compound & system & theory & remark & cation off-centring along the armchair axis at path coordinate s = 0.26 Å [Å] & cation off-centring along the armchair axis at path coordinate s = 0.49 Å [Å] & cation off-centring along the armchair axis at path coordinate s = 0.72 Å [Å] & cation off-centring along the armchair axis at path coordinate s = 0.99 Å [Å] & cation off-centring along the armchair axis at path coordinate s = 1.26 Å [Å] & cation off-centring along the armchair axis at path coordinate s = 1.55 Å [Å] \\
\hline
1L SnSiSeTe (SnS-type, top Si/Se, bottom Sn/Te) & uniform polarization reversal at fixed lattice, s is the path length over all atoms & r2SCAN+rVV10 & not checked against measurements & 0.57 & 0.42 & 0.23 & 0.10 & -0.09 & -0.32 \\